According to rev-vdW-DF2, the transition state for N diffusion into Ir(100) (1.7 nitrogen atoms nm⁻², on the path linking the energetically preferred surface and subsurface (to 2.15 Å depth) positions) (remark: the real surface reconstructs, unlike this one) has a height of the nitrogen atom over the uppermost atoms of the pristine surface of -0.30 Å, a nearest N–Ir separation of 1.94 Å and an atoms-in-molecules (AIM) charge of nitrogen of -0.79 e. At the rev-vdW-DF2 level, N_ad on the (111) face of Rh (most favorable site of the most weakly adsorbed atom at a surface coverage of 5.3 N atoms per nm² (3 per supercell), the rest left on the surface) shows a height of the nitrogen atom over the uppermost atoms of the pristine surface of 1.15 Å, a nearest N–Rh separation of 1.90 Å, a shortest distance from this nitrogen atom to another nitrogen atom of the layer of 4.66 Å and an atoms-in-molecules (AIM) charge of nitrogen of -0.62 e.